Calculated properties

Calculations on adsorbed HCl on the hydroxylated (001) surface of monoclinic HfO₂, with 7.6 bridging OH groups per nm² (coverage 0.95 per nm², reacted: split into Cl (on Hf) and H (on O), 1 Cl-H bond opened) with HSE06-D3//r2SCAN+rVV10 (remark: not checked against measurements; other products may be lower) yield an energy change on reactive adsorption of the gas-phase molecule (negative if exothermic) of -1.64 eV. With DFT-LDA, we obtain for cerium-doped Hf₀.₅Zr₀.₅O₂ in the polar Pca2_1 phase, Ce on 6.25% of cation sites (uniform cation-plane-crossing switching path through Pbcm (oxygen crosses), (001) film, ε_biax = -2%, one quasirandom Hf₁₅Zr₁₅Ce₂O₆₄ cell) (remark: the same calculation in r2SCAN+rVV10 missed its lab check; real films switch at far lower fields) an ideal coercive field from the steepest point of the switching energy profile, forward of 19.4 MV/cm and a theoretical intrinsic coercivity from the steepest slope of the polarization-reversal path, backward of 19.4 MV/cm.